monoclinic Ag2Co5Ni in Cm, #8 by DFT-r2SCAN => density of states within about 0.4 eV of the Fermi level 0.881 states/eV per atom, spin polarisation near the Fermi level -69.64 %, largest spin moment on one atom 1.939 μB
monoclinic molybdenum monoboride in C2/c, #15, Zr at the Mo position, 1 in 14 by r2SCAN+SOC => density of states within about 0.4 eV of the Fermi level 0.402 states/eV per atom
triclinic Ag7Pd3 in P-1, #2 by HISS => density of states within about 0.4 eV of the Fermi level 0.208 states/eV per atom
rhombohedral BrNb24Te7 in R3, #146, close pair by r2SCAN+SOC => density of states within about 0.4 eV of the Fermi level 0.531 states/eV per atom
rhombohedral BaCuSr2 in R3m, #160, Hf at the Sr position (site 1 of 2), 1 in 14 by rVV10 => density of states within about 0.4 eV of the Fermi level 1.116 states/eV per atom
rhombohedral CoPt3Se6 in R-3, #148 by rVV10 => density of states within about 0.4 eV of the Fermi level 0.495 states/eV per atom
A15 AuTa3, Ru at the Au position, 1 in 8 by DFT-PBEsol => density of states within about 0.4 eV of the Fermi level 1.017 states/eV per atom
tetragonal Al6IrLa in P4/mmm, #123, neutral Al self-interstitial, 32-atom cell by r2SCAN+SOC => density of states within about 0.4 eV of the Fermi level 0.304 states/eV per atom